DFT results

r²SCAN gives ZnTi2 (Cmcm) a density of states at the Fermi level of 0.65 per eV per atom. r²SCAN predicts that Ga2Ag5 (C2/c) has a density of states at the Fermi level of 0.26 per eV per atom.